Relaxed structures from a DFT study of an extra O atom in amorphous Hf41Si11N48

They can include metastable forms, forms that only their symmetry keeps from distorting, and reference structures, such as a clean host or a free molecule. Many lattices were held, and may come from another functional. Learned potentials proposed many of the starting structures, and made any amorphous part.

A cell of the glass with one added O atom (46 Hf, 54 N, 1 O and 12 Si atoms), relaxed in r2SCAN:
113
Lattice="11.7203 0.0527 0.2078 0.0506 11.385 0.2169 0.2094 0.2169 11.4832" pbc="T T T"
Hf 1.786 0.502 0.152
N 1.562 9.684 0.441
Hf 9.263 8.116 0.466
Hf 2.904 3.525 0.574
N 3.471 7.418 0.599
Hf 11.704 5.83 0.835
N 7.323 7.054 0.888
Hf 6.155 9.083 0.899
N 4.551 10.366 1.114
Si 7.553 1.637 1.425
N 8.186 3.386 1.385
Hf 5.063 6.093 1.351
N 3.589 1.539 1.495
N 11.427 7.904 1.468
Hf 2.065 8.14 1.792
Hf 11.38 10.123 1.851
Hf 10.226 3.415 2.182
N 3.856 4.596 2.228
N 1.213 0.106 2.257
Si 8.179 9.935 2.331
Si 9.41 0.518 2.408
N 1.548 3.089 2.534
N 5.399 7.907 2.558
Si 0.484 1.668 2.751
Hf 3.577 11.068 2.8
N 11.108 5.224 2.87
N 6.318 5.406 3.089
Hf 7.376 7.141 3.141
Hf 3.603 2.672 3.315
Hf 7.29 3.647 3.338
N 1.697 6.686 3.32
N 2.762 9.217 3.548
Hf 11.215 7.34 3.575
Hf 1.133 4.677 3.822
Hf 6.455 0.666 3.937
N 5.593 2.633 3.999
N 9.269 3.324 4.092
N 9.189 6.934 4.14
Hf 4.477 5.479 4.239
Hf 5.011 8.69 4.341
N 4.989 10.736 4.326
N 2.858 1.023 4.531
Si 2.2 7.854 4.565
Si 10.772 9.672 4.712
Hf 1.301 10.87 4.686
Si 8.918 11.156 4.835
Hf 9.772 5.119 4.969
N 3.133 4.01 5.137
N 6.756 7.906 5.122
Hf 10.563 2.013 5.201
N 3.739 7.227 5.278
N 0.133 3.582 5.422
O 11.587 6.149 5.395
Hf 8.761 8.248 5.745
N 5.582 5.172 5.924
Hf 1.849 2.205 6
N 0.425 0.695 6.101
N 5.821 0.954 6.13
Hf 5.277 2.942 6.13
Si 7.304 4.611 6.274
Hf 4.191 11.11 6.363
Hf 0.199 8.034 6.467
N 2.286 9.841 6.462
Hf 7.754 0.735 6.787
N 9.552 1.754 7.037
Hf 5.958 7.069 6.953
Hf 3.226 5.106 7.129
N 9.982 7.191 7.126
Hf 11.801 5.015 7.246
N 1.584 6.566 7.185
Hf 10.467 11.012 7.185
N 5.068 9.312 7.324
N 2.929 1.029 7.414
Hf 3.176 8.223 7.519
N 8.466 10.272 7.775
N 4.492 3.55 7.978
N 1.707 3.765 7.966
Hf 1.367 11.014 7.953
Hf 8.873 5.661 8.158
N 4.306 6.524 8.229
N 7.467 7.597 8.299
N 11.503 9.423 8.401
Si 10.109 2.131 8.601
N 10.492 3.827 8.838
Hf 9.502 8.665 8.778
N 11.247 0.845 8.867
Hf 6.636 9.7 8.926
Hf 3.166 2.305 9.046
Si 7.192 1.693 9.314
Hf 5.776 4.117 9.533
N 2.554 8.575 9.464
N 8.93 1.819 9.892
Hf 0.617 3.975 9.923
N 7.757 5.001 9.854
N 3.579 0.407 10.201
Si 10.635 6.704 10.187
Hf 0.585 8.883 10.241
Hf 3.414 6.671 10.299
N 6.744 11.487 10.264
Hf 7.041 6.987 10.373
N 5.568 8.726 10.448
N 8.232 9.205 10.49
Si 11.66 11.549 10.632
N 1.784 2.555 10.716
N 4.507 3.037 10.678
Hf 9.064 3.758 10.834
N 5.293 5.79 10.817
Hf 3.716 9.721 10.863
N 1.953 5.309 11.044
N 10.636 10.221 11.243
Hf 8.641 11.246 11.242
Hf 5.181 1.147 11.369
N 10.957 4.151 11.726

A cell of the glass after its guest was taken out (46 Hf, 54 N and 12 Si atoms), relaxed in r2SCAN:
112
Lattice="11.7203 0.0527 0.2078 0.0506 11.385 0.2169 0.2094 0.2169 11.4832" pbc="T T T"
Hf 1.795 0.498 0.146
N 1.575 9.712 0.463
Hf 2.921 3.544 0.572
N 3.416 7.427 0.63
Hf 9.277 8.064 0.556
Hf 11.677 5.807 0.761
N 7.239 7.019 0.871
Hf 6.235 9.119 0.871
N 4.57 10.365 1.113
N 11.507 7.95 1.256
Si 7.586 1.567 1.431
N 8.185 3.34 1.353
Hf 5.068 6.157 1.369
N 3.623 1.522 1.52
Hf 1.967 8.121 1.813
Hf 11.345 10.171 1.758
N 1.189 0.127 2.244
Hf 10.216 3.406 2.172
N 3.784 4.656 2.296
N 1.571 3.076 2.42
Si 8.33 9.849 2.373
Si 9.429 0.53 2.546
N 5.436 7.938 2.558
Si 0.514 1.687 2.773
Hf 3.568 11.006 2.785
N 11.071 5.197 2.899
Hf 7.453 7.149 3.043
N 6.342 5.399 3.074
Hf 10.848 7.389 3.246
Hf 3.615 2.634 3.317
Hf 7.268 3.613 3.255
N 1.402 6.778 3.418
N 2.671 9.214 3.553
Hf 1.194 4.687 3.674
Hf 6.454 0.636 3.972
N 5.585 2.615 3.988
N 9.173 3.309 4.078
N 9.118 6.71 4.21
Hf 4.53 5.441 4.26
N 4.987 10.7 4.307
Hf 5.055 8.639 4.364
N 2.835 1.006 4.518
Si 2.115 7.873 4.614
Hf 1.255 10.853 4.676
Si 10.724 9.536 4.806
Hf 10.485 1.829 5.022
Hf 9.88 5.005 4.992
Si 8.837 11.044 4.951
N 3.143 3.976 5.133
N 3.7 7.196 5.227
N 6.807 7.885 5.171
N 11.813 3.937 5.556
Hf 8.847 7.908 5.838
N 5.641 5.143 5.94
Hf 1.814 2.226 5.965
N 0.396 0.704 6.08
N 5.833 0.934 6.126
Hf 5.264 2.91 6.138
Hf 4.155 11.114 6.337
Si 7.31 4.528 6.437
N 2.317 9.871 6.493
Hf 0.168 8.041 6.604
N 10.352 6.417 6.723
Hf 7.775 0.884 6.856
N 9.603 1.842 6.97
Hf 6.058 7.047 6.966
Hf 3.252 5.1 7.128
N 1.568 6.502 7.12
Hf 10.428 10.983 7.169
N 5.075 9.346 7.344
N 2.924 1.07 7.366
Hf 11.84 4.997 7.366
Hf 3.239 8.257 7.526
Hf 1.347 11.06 7.935
N 4.504 3.55 7.979
N 1.747 3.729 7.991
Hf 8.857 5.731 8.188
N 4.333 6.525 8.223
N 7.725 7.704 8.199
N 8.488 10.598 8.161
N 11.514 9.449 8.433
Si 10.123 2.176 8.56
N 10.505 3.873 8.817
N 11.287 0.932 8.859
Hf 3.195 2.302 9.039
Hf 9.456 8.918 9.025
Hf 6.589 9.828 8.953
Si 7.202 1.806 9.347
Hf 5.781 4.181 9.53
N 2.552 8.565 9.463
N 8.949 1.876 9.868
N 7.767 5.071 9.864
N 6.654 0.217 10.023
Hf 0.645 3.929 9.951
Si 10.614 6.752 10.116
N 3.595 0.405 10.201
Hf 3.406 6.686 10.311
Hf 0.605 8.875 10.291
Hf 7.024 7.063 10.388
N 5.538 8.748 10.406
Si 11.663 11.581 10.599
N 1.825 2.545 10.732
N 4.532 3.053 10.679
N 8.07 9.241 10.661
Hf 9.074 3.799 10.817
N 5.281 5.832 10.834
Hf 3.723 9.716 10.903
N 1.954 5.29 11.024
N 10.583 10.243 11.109
Hf 8.616 11.283 11.228
Hf 5.181 1.149 11.389
N 10.968 4.101 11.723

A cell of the glass with one added O atom (46 Hf, 54 N, 1 O and 12 Si atoms), relaxed in r2SCAN:
113
Lattice="11.7203 0.0527 0.2078 0.0506 11.385 0.2169 0.2094 0.2169 11.4832" pbc="T T T"
Hf 1.8 0.544 0.137
Hf 9.308 8.029 0.547
N 1.61 9.737 0.457
Hf 2.737 3.613 0.62
N 3.408 7.449 0.631
Hf 11.596 5.809 0.778
N 7.249 7.023 0.885
Hf 6.268 9.163 0.859
N 4.622 10.441 1.098
N 11.516 7.96 1.24
N 8.093 3.284 1.447
Hf 5.034 6.185 1.382
N 3.615 1.568 1.48
Si 7.62 1.475 1.552
Hf 11.369 10.182 1.727
Hf 1.945 8.13 1.797
N 1.185 0.145 2.225
Hf 10.149 3.407 2.169
N 3.693 4.695 2.316
N 1.515 3.076 2.408
Si 8.443 9.768 2.424
N 5.455 7.988 2.525
Si 9.504 0.507 2.599
Si 0.464 1.681 2.76
Hf 3.56 11.02 2.761
N 11.035 5.197 2.907
Hf 7.442 7.139 3.037
N 6.289 5.404 3.087
Hf 10.814 7.414 3.238
Hf 3.588 2.648 3.301
Hf 7.232 3.622 3.329
N 1.357 6.804 3.421
N 2.662 9.227 3.525
Hf 1.167 4.714 3.655
Hf 6.405 0.656 4.004
N 5.534 2.624 3.997
N 9.157 3.313 4.105
N 9.1 6.703 4.217
Hf 4.495 5.433 4.278
Hf 5.049 8.637 4.347
N 4.958 10.696 4.306
N 2.807 1.011 4.481
Si 2.105 7.893 4.596
Hf 1.236 10.841 4.646
Si 10.708 9.538 4.8
Hf 10.431 1.788 4.995
Hf 9.879 5.004 4.989
Si 8.79 10.99 4.952
N 3.129 3.959 5.155
N 3.684 7.205 5.193
N 6.783 7.868 5.174
N 11.815 3.969 5.546
Hf 8.833 7.913 5.836
Hf 1.768 2.229 5.907
N 0.367 0.694 6.045
N 5.594 5.129 5.977
N 5.796 0.941 6.122
Hf 5.188 2.906 6.163
Hf 4.13 11.107 6.328
Si 7.262 4.511 6.479
N 2.313 9.871 6.48
Hf 0.168 8.063 6.588
N 10.335 6.437 6.721
Hf 7.744 0.887 6.838
N 9.588 1.81 6.956
Hf 6.04 7.054 6.979
N 1.574 6.529 7.1
Hf 10.404 10.968 7.144
Hf 3.233 5.104 7.151
N 2.896 1.114 7.33
N 5.069 9.346 7.347
Hf 11.838 5.032 7.357
Hf 3.224 8.263 7.535
Hf 1.329 11.081 7.905
N 4.47 3.54 8.025
N 1.696 3.772 8.015
Hf 8.866 5.692 8.209
N 4.312 6.529 8.242
N 7.725 7.706 8.185
N 8.482 10.594 8.161
N 11.519 9.466 8.414
Si 10.128 2.161 8.538
N 11.351 0.973 8.838
N 10.439 3.871 8.755
Hf 6.603 9.81 8.95
Hf 3.07 2.36 9.001
Hf 9.468 8.917 9.014
Si 7.273 1.565 9.372
N 2.574 8.596 9.469
Hf 5.783 4.272 9.563
N 9.004 1.737 9.84
N 7.777 5.141 9.887
Hf 0.468 3.95 9.966
Si 10.679 6.767 10.067
N 3.62 0.495 10.196
Hf 3.368 6.706 10.328
Hf 0.619 8.896 10.264
Hf 7.034 7.1 10.401
N 5.545 8.754 10.423
N 6.737 11.463 10.365
N 6.671 2.722 10.51
Si 11.683 11.604 10.581
N 1.688 2.566 10.742
O 4.24 3.201 10.65
N 8.115 9.178 10.66
Hf 8.766 3.634 10.877
N 5.252 5.841 10.857
Hf 3.748 9.772 10.909
N 1.862 5.322 11.047
N 10.619 10.237 11.073
Hf 8.694 11.24 11.3
Hf 5.183 1.262 11.373
N 10.776 4.122 11.703

A cell of the glass with one added O atom (46 Hf, 54 N, 1 O and 12 Si atoms), relaxed in r2SCAN:
113
Lattice="11.8821 0.3028 0.5806 0.3067 11.5581 -0.1774 0.5912 -0.1858 11.6515" pbc="T T T"
Hf 1.036 3.889 0.038
N 2.594 5.431 0.296
N 3.419 2.675 0.36
Hf 3.119 9.62 0.539
N 9.643 1.358 0.581
N 7.444 3.441 0.613
O 7.069 7.862 0.605
N 4.264 11.32 0.844
Hf 11.661 0.734 0.855
N 0.723 2.005 1.171
N 9.267 5.326 1.198
N 7.769 10.421 1.183
N 9.725 8.111 1.328
Hf 11.455 9.265 1.291
Si 6.365 2.344 1.419
N 5.34 6.142 1.75
Hf 3.835 4.467 1.808
Hf 1.458 6.603 1.77
Hf 2.719 1.421 1.955
N 2.789 8.379 2.105
Hf 8.702 0.23 2.178
Hf 7.358 5.027 2.214
Hf 5.866 11.217 2.171
N 11.158 11.193 2.248
N 11.949 5.23 2.295
N 5.563 3.52 2.413
Hf 7.671 8.604 2.603
N 7.038 1.345 2.756
Hf 0.316 3.265 2.936
Hf 10.218 6.591 2.853
N 2.455 3.177 3.046
N 5.692 9.29 3.037
Hf 4.389 7.317 3.05
N 2.905 5.881 3.177
N 8.15 6.713 3.283
N 11.863 8.236 3.297
N 1.875 11.293 3.306
N 4.294 0.872 3.551
Hf 1.741 9.276 3.752
N 8.024 4.072 3.911
Hf 5.576 2.42 4.177
Hf 11.589 11.761 4.196
Si 8.922 10.546 4.374
N 10.932 2.204 4.523
N 0.424 4.284 4.718
Hf 2.471 4.542 4.712
Hf 8.741 2.494 4.915
N 10.324 6.547 4.987
Hf 3.106 0.125 5.063
N 3.209 9.31 5.138
Hf 5.338 9.389 5.116
Hf 8.419 5.735 5.245
Hf 10.518 8.631 5.34
Si 5.752 6.915 5.588
Si 5.099 4.649 5.662
N 12.025 10.13 5.668
N 6.897 1.86 5.773
Si 7.852 8.854 5.755
N 5.219 11.227 6.104
N 9.462 3.852 6.231
N 1.996 6.3 6.21
Hf 7.363 11.525 6.304
Hf 11.435 3.073 6.502
Si 3.315 2.363 6.565
Hf 11.822 6.206 6.626
N 1.998 3.518 6.754
Hf 2.901 8.012 7.037
Si 1.439 0.717 7.315
Si 11.925 10.825 7.317
Si 9.684 0.607 7.407
Hf 5.819 2.768 7.449
N 8.235 6.151 7.408
N 10.763 8.033 7.368
Hf 3.268 5.033 7.544
N 11.359 4.862 8.034
Hf 9.224 4.494 8.109
Hf 4.251 0.098 8.225
N 3.594 9.742 8.232
N 7.248 3.844 8.341
Hf 6.275 5.742 8.264
N 4.107 6.841 8.346
Hf 8.717 7.896 8.354
Hf 0.838 3.484 8.609
N 1.557 7.988 8.763
Si 10.596 2.065 9.029
Si 7.482 11.061 9.03
Hf 5.179 8.634 9.157
Hf 11.473 8.655 9.221
Hf 1.897 10.147 9.239
N 5.356 2.036 9.424
N 6.846 7.429 9.443
N 2.483 4.631 9.466
N 8.696 9.845 9.497
Si 1.962 1.172 9.633
N 5.826 10.626 9.558
N 9.403 3.207 9.854
N 10.002 7.309 10.064
Hf 7.338 2.961 10.236
Hf 4.271 3.649 10.241
Hf 2.701 6.646 10.232
N 7.58 0.776 10.398
Hf 9.621 0.078 10.469
N 5.935 4.817 10.482
N 4.419 7.917 10.939
N 11.129 9.99 10.981
Hf 5.419 0.758 11.099
N 11.864 4.357 11.119
Hf 6.112 6.654 11.402
Hf 9.098 8.838 11.392
N 1.941 10.009 11.418
N 1.043 7.027 11.468
Hf 11.038 6.28 11.566
Hf 10.077 3.269 11.795

A cell of the glass after its guest was taken out (46 Hf, 54 N and 12 Si atoms), relaxed in r2SCAN:
112
Lattice="11.8821 0.3028 0.5806 0.3067 11.5581 -0.1774 0.5912 -0.1858 11.6515" pbc="T T T"
Hf 1.033 3.885 0.056
N 2.589 5.438 0.294
N 3.396 2.677 0.353
Hf 3.085 9.627 0.517
N 9.631 1.337 0.569
N 7.448 3.449 0.599
N 4.25 11.314 0.834
Hf 11.654 0.736 0.856
N 0.712 1.998 1.183
N 9.286 5.297 1.226
N 7.706 10.324 1.217
N 9.674 8.079 1.345
Hf 11.419 9.253 1.3
Si 6.354 2.352 1.387
N 5.411 6.192 1.706
Hf 3.839 4.465 1.793
Hf 1.471 6.607 1.766
Hf 2.718 1.427 1.956
Hf 8.981 11.746 1.974
N 2.794 8.391 2.094
Hf 7.38 5.035 2.205
Hf 5.836 11.185 2.173
N 11.15 11.191 2.242
N 11.963 5.233 2.309
N 5.57 3.534 2.396
N 7.011 1.317 2.7
Hf 7.725 8.655 2.796
Hf 0.328 3.267 2.949
Hf 10.242 6.577 2.877
N 2.463 3.196 3.03
Hf 4.426 7.351 3.011
N 5.691 9.286 3.099
N 2.946 5.897 3.159
N 8.163 6.704 3.307
N 11.856 8.23 3.294
N 1.884 11.294 3.301
N 4.287 0.879 3.538
Hf 1.748 9.282 3.755
N 8.03 4.057 3.909
Hf 5.585 2.419 4.156
Hf 11.594 11.765 4.187
Si 8.981 10.607 4.385
N 10.95 2.208 4.54
N 0.436 4.295 4.723
Hf 2.484 4.566 4.7
Hf 8.758 2.493 4.921
N 10.333 6.55 5.008
Hf 3.108 0.13 5.062
N 3.201 9.327 5.148
Hf 8.425 5.72 5.249
Hf 5.325 9.374 5.169
Hf 10.528 8.64 5.351
Si 5.724 6.888 5.576
Si 5.102 4.629 5.653
Si 7.864 8.867 5.728
N 12.038 10.131 5.679
N 6.901 1.864 5.759
N 5.228 11.236 6.091
N 9.467 3.856 6.24
N 2.009 6.304 6.197
Hf 7.361 11.53 6.29
Hf 11.448 3.077 6.51
Si 3.33 2.38 6.558
Hf 11.833 6.209 6.634
N 2 3.52 6.75
Hf 2.904 8.014 7.033
Si 1.446 0.724 7.317
Si 11.924 10.837 7.324
Si 9.685 0.614 7.411
Hf 5.834 2.777 7.441
N 8.233 6.159 7.402
N 10.777 8.048 7.386
Hf 3.272 5.039 7.534
N 11.365 4.873 8.047
Hf 9.233 4.504 8.12
Hf 4.267 0.115 8.215
Hf 6.279 5.75 8.249
N 3.616 9.747 8.21
N 7.252 3.857 8.347
N 4.106 6.849 8.346
Hf 8.707 7.897 8.372
Hf 0.848 3.486 8.613
N 1.553 8.009 8.758
Si 10.609 2.069 9.027
Si 7.487 11.06 9.017
Hf 5.182 8.645 9.163
Hf 11.456 8.651 9.239
Hf 1.918 10.153 9.206
N 5.37 2.034 9.415
N 2.478 4.647 9.454
N 6.862 7.435 9.472
N 8.695 9.84 9.49
N 5.833 10.632 9.55
Si 1.989 1.182 9.636
N 9.404 3.197 9.849
N 9.977 7.288 10.069
Hf 7.338 2.95 10.236
Hf 4.241 3.62 10.217
Hf 2.691 6.649 10.225
Hf 9.921 11.629 10.266
N 7.588 0.767 10.395
N 5.894 4.812 10.454
N 4.402 7.926 10.929
Hf 5.412 0.755 11.087
N 11.864 4.348 11.128
N 10.996 9.936 11.057
Hf 6.057 6.605 11.362
Hf 9.118 8.842 11.423
N 1.897 9.999 11.392
N 1.018 7.026 11.46
Hf 11.017 6.264 11.576
Hf 10.081 3.248 11.792

A cell of the glass after its guest was taken out (46 Hf, 54 N and 12 Si atoms), relaxed in r2SCAN:
112
Lattice="11.8821 0.3028 0.5806 0.3067 11.5581 -0.1774 0.5912 -0.1858 11.6515" pbc="T T T"
Hf 1.02 3.895 0.013
N 2.872 5.596 0.201
N 3.342 2.656 0.353
Hf 3.05 9.662 0.508
N 9.594 1.353 0.558
N 7.453 3.477 0.588
Hf 11.621 0.761 0.83
N 4.261 11.312 0.856
N 0.662 2.043 1.135
N 9.319 5.315 1.256
Hf 11.471 9.274 1.344
N 7.686 10.24 1.319
Si 6.335 2.395 1.356
N 9.708 8.103 1.381
N 5.615 6.355 1.593
Hf 1.565 6.643 1.723
Hf 3.787 4.325 1.784
Hf 2.678 1.33 2.01
N 2.89 8.402 2.093
Hf 8.666 0.195 2.16
Hf 7.42 5.06 2.207
Hf 5.836 11.165 2.214
N 11.144 11.214 2.236
N 12.062 5.274 2.268
N 5.575 3.596 2.389
N 6.969 1.322 2.644
Hf 0.342 3.283 2.922
Hf 10.299 6.617 2.914
N 2.453 3.157 3.032
Hf 4.519 7.357 2.974
Hf 7.804 8.729 3.009
N 3.024 5.873 3.104
N 11.964 8.246 3.239
N 5.725 9.289 3.191
N 1.911 11.295 3.246
N 8.194 6.724 3.32
N 4.275 0.884 3.539
Hf 1.765 9.281 3.743
N 8.028 4.066 3.92
Hf 5.579 2.428 4.148
Hf 11.585 11.769 4.182
Si 9.032 10.714 4.441
N 10.994 2.221 4.543
N 0.421 4.34 4.691
Hf 2.483 4.61 4.687
Hf 8.767 2.489 4.922
N 10.344 6.618 5.028
Hf 3.118 0.125 5.084
N 3.204 9.334 5.155
Hf 5.325 9.356 5.246
Hf 8.425 5.732 5.251
Hf 10.482 8.683 5.449
Si 5.74 6.84 5.559
N 6.894 1.862 5.726
Si 5.067 4.598 5.656
N 12.074 10.126 5.686
Si 7.858 8.868 5.81
N 5.222 11.25 6.083
N 9.498 3.876 6.213
N 2.014 6.292 6.175
Hf 7.36 11.53 6.3
Si 3.302 2.385 6.547
Hf 11.486 3.094 6.479
Hf 11.83 6.216 6.638
N 1.947 3.505 6.724
Hf 2.936 7.996 7.006
Si 1.463 0.702 7.316
Si 11.926 10.866 7.316
Si 9.672 0.623 7.387
Hf 5.816 2.736 7.409
N 8.224 6.143 7.448
N 10.741 8.034 7.431
Hf 3.245 5.011 7.532
Hf 9.229 4.463 8.1
N 11.353 4.9 8.065
Hf 4.284 0.109 8.227
N 3.644 9.725 8.181
N 7.255 3.796 8.302
Hf 6.275 5.687 8.257
N 4.096 6.806 8.34
Hf 8.642 7.849 8.506
Hf 0.819 3.485 8.605
N 1.533 8.036 8.692
Si 10.626 2.064 8.999
Si 7.468 11.028 9.024
Hf 5.188 8.633 9.167
Hf 11.437 8.676 9.21
Hf 1.946 10.154 9.177
N 5.353 1.954 9.376
N 2.442 4.625 9.475
N 8.684 9.821 9.509
Si 1.99 1.182 9.628
N 6.768 7.302 9.618
N 5.829 10.598 9.588
N 9.403 3.156 9.842
Hf 2.618 6.694 10.137
N 9.964 7.33 10.144
Hf 7.317 2.921 10.218
Hf 4.193 3.504 10.158
Hf 9.587 0.128 10.423
N 7.569 0.738 10.412
N 5.874 4.632 10.385
N 4.22 8.013 10.846
Hf 5.407 0.741 11.104
N 11.851 4.35 11.125
N 10.977 10.002 11.099
Hf 5.572 6.363 11.328
N 1.035 7.026 11.448
N 1.858 10.027 11.387
Hf 9.264 8.949 11.467
Hf 11.033 6.282 11.608
Hf 10.068 3.257 11.789

A cell of the glass with one added O atom (46 Hf, 54 N, 1 O and 12 Si atoms), relaxed in r2SCAN:
113
Lattice="11.6428 -0.066 0.0391 -0.0658 11.625 0.025 0.0398 0.024 11.5305" pbc="T T T"
Si 6.949 0.903 0.032
N 11.322 4.162 0.058
N 4.125 9.856 0.053
N 4.839 6.164 0.196
N 8.754 3.765 0.391
N 8.18 6.602 0.459
N 10.308 1.375 0.621
N 8.109 9.99 0.752
Hf 10.058 5.521 0.903
N 1.956 1.994 0.975
Hf 4.13 4.275 0.964
Hf 0.336 8.023 1.153
Hf 0.443 0.685 1.559
N 7.694 1.016 1.616
Hf 1.058 3.922 1.606
N 2.466 8.195 1.56
N 5.997 8.894 1.647
N 0.545 6.042 1.858
Hf 8.453 8.323 1.933
N 4.723 0.384 1.962
Hf 9.291 2.532 2.028
Hf 5.775 6.908 2.099
N 6.049 4.536 2.178
Hf 3.703 9.966 2.172
Hf 6.053 2.184 2.474
N 10.462 8.004 2.545
Hf 6.782 10.784 2.462
N 1.987 11.137 2.468
Hf 3.115 1.612 2.723
Hf 2.541 6.5 2.724
N 2.838 4.297 2.878
N 9.809 4.695 2.903
N 7.514 6.983 3.345
Hf 7.787 4.919 3.385
N 4.45 6.779 3.621
N 8.381 9.737 3.595
N 7.916 2.766 3.703
Si 11.53 2.121 3.789
Hf 11.086 6.176 3.817
N 11.43 0.15 3.935
Hf 4.579 4.443 3.997
N 4.639 10.094 4.061
Si 1.323 11.095 4.054
N 4.703 2.319 4.156
Hf 10.354 9.401 4.219
N 6.716 0.321 4.32
N 1.462 6.603 4.434
N 2.509 0.603 4.71
N 0.939 9.562 4.83
Hf 1.619 4.346 4.947
Si 7.856 1.534 4.982
Hf 4.7 0.398 5.066
Hf 9.686 3.629 5.21
N 10.171 7.532 5.219
Si 1.926 8.067 5.23
Hf 4.724 8.412 5.167
N 8.019 5.11 5.393
Hf 8.116 7.189 5.397
Hf 7.727 10.465 5.484
N 11.334 4.875 5.712
N 3.641 4.78 5.803
Hf 10.39 0.737 6.003
N 6.72 8.613 6.01
N 9.833 10.239 6.16
Si 2.107 1.227 6.277
N 1.884 2.915 6.544
Si 4.614 5.997 6.746
O 1.178 7.813 6.766
N 0.773 0.348 6.929
N 3.741 1.013 6.946
Si 6.773 2.418 6.904
Hf 0.272 9.839 6.938
N 4.214 9.49 7.047
Hf 10.832 6.568 7.103
Hf 3.983 3.245 7.201
Hf 7.466 4.992 7.477
N 7.289 10.774 7.519
Hf 0.124 3.511 7.642
N 8.814 6.536 7.625
Si 9.071 2.823 7.822
Hf 3.05 8.044 8.042
Hf 6.071 9.15 7.998
N 10.65 8.454 8.254
Hf 9.135 9.962 8.256
Hf 3.566 11.096 8.349
N 0.105 5.345 8.464
N 1.743 9.886 8.523
Si 9.756 0.769 8.809
Hf 7.023 0.611 8.891
N 3.625 3.961 9.009
Hf 0.777 0.342 9.179
N 4.713 7.85 9.33
N 5.362 10.914 9.415
N 0.643 2.545 9.465
Hf 4.895 5.644 9.469
N 7.011 5.593 9.535
N 7.666 8.764 9.484
Hf 8.632 7.059 9.694
Hf 0.373 8.611 9.706
N 2.782 0.667 9.864
N 2.062 7.343 9.92
Hf 2.511 2.737 10.331
Hf 0.866 5.593 10.32
Hf 10.3 2.756 10.582
Si 5.538 2.67 10.848
N 11.023 6.986 11.032
Hf 6.444 9.735 11.086
Hf 3.628 7.928 11.208
Hf 4.358 0.265 11.269
Hf 9.356 11.375 11.308
Si 0.092 10.41 11.424
N 2.377 4.561 11.5
Hf 7.127 4.887 11.544

A cell of the glass after its guest was taken out (46 Hf, 54 N and 12 Si atoms), relaxed in r2SCAN:
112
Lattice="11.6428 -0.066 0.0391 -0.0658 11.625 0.025 0.0398 0.024 11.5305" pbc="T T T"
N 4.138 9.858 0.045
Si 6.996 0.889 0.06
N 4.843 6.182 0.198
N 8.196 6.606 0.439
N 8.754 3.775 0.472
N 10.273 1.354 0.666
N 8.121 10.007 0.758
Hf 10.059 5.549 0.932
N 1.925 2.02 0.976
Hf 4.121 4.314 0.956
Hf 0.349 8.025 1.155
Hf 1.098 3.983 1.523
Hf 0.389 0.713 1.64
N 2.482 8.19 1.569
N 6.015 8.891 1.637
N 7.67 1.023 1.67
N 0.547 6.061 1.934
Hf 8.426 8.326 1.925
N 4.723 0.394 1.958
Hf 9.315 2.558 2.099
Hf 5.754 6.915 2.112
N 6.023 4.556 2.179
Hf 3.711 9.973 2.153
Hf 6.022 2.197 2.437
N 2.002 11.13 2.418
N 10.432 7.968 2.521
Hf 6.773 10.786 2.485
Hf 3.074 1.594 2.702
N 2.85 4.387 2.86
N 9.744 4.752 2.928
Hf 2.534 6.581 2.864
N 7.488 6.986 3.348
Hf 7.75 4.922 3.413
Si 0.033 2.603 3.635
N 8.369 9.712 3.6
N 7.869 2.785 3.718
N 4.475 6.768 3.671
N 11.281 11.414 3.822
Hf 11.054 6.173 3.86
Hf 4.559 4.428 3.999
N 4.688 10.076 4.025
Si 1.314 10.992 3.995
N 4.67 2.309 4.139
Hf 10.377 9.405 4.158
N 6.722 0.297 4.373
N 1.416 6.546 4.568
N 2.478 0.526 4.686
N 0.991 9.468 4.794
Hf 4.669 0.374 5.032
Si 7.821 1.539 4.973
Hf 1.571 4.346 5.002
N 10.163 7.514 5.248
Hf 4.748 8.421 5.179
Hf 9.619 3.607 5.291
N 7.984 5.123 5.43
Hf 8.102 7.197 5.38
Si 1.901 8.022 5.413
Hf 7.742 10.436 5.493
Hf 10.586 0.65 5.683
N 11.252 4.849 5.736
N 3.672 4.77 5.812
N 6.734 8.626 6.018
N 9.854 10.27 6.114
Si 2.095 1.213 6.23
N 1.871 2.9 6.55
Si 4.591 6.005 6.779
N 0.728 0.367 6.868
N 3.73 1.004 6.907
Si 6.812 2.424 6.92
Hf 0.324 9.775 6.875
N 4.267 9.531 7.018
Hf 10.715 6.512 7.134
Hf 3.987 3.221 7.185
Hf 7.407 5.006 7.511
N 7.345 10.798 7.52
Hf 0.071 3.434 7.661
N 8.747 6.559 7.663
Si 9.008 2.892 7.999
Hf 3.099 8.072 8.02
Hf 6.098 9.185 8.017
N 10.743 8.431 8.155
Hf 9.199 9.982 8.221
Hf 3.596 11.109 8.33
N 0.084 5.299 8.439
N 1.776 9.882 8.447
Si 9.787 0.788 8.795
Hf 7.083 0.621 8.91
N 3.63 3.922 8.994
Hf 0.779 0.314 9.144
N 4.737 7.89 9.332
N 5.391 10.928 9.406
N 0.639 2.526 9.481
Hf 4.832 5.63 9.485
N 7.695 8.809 9.493
N 6.946 5.626 9.569
Hf 8.532 7.049 9.736
Hf 0.4 8.613 9.676
N 2.802 0.656 9.85
N 2.082 7.346 9.872
Hf 2.505 2.708 10.323
Hf 0.864 5.599 10.271
Hf 10.271 2.753 10.624
Si 5.559 2.666 10.889
N 11.09 7.007 11.041
Hf 6.455 9.741 11.096
Hf 4.388 0.264 11.249
Hf 3.627 7.937 11.2
Hf 9.418 11.341 11.298
N 2.409 4.591 11.437
Si 0.179 10.424 11.42
N 11.355 4.23 11.567
Hf 7.117 4.875 11.563
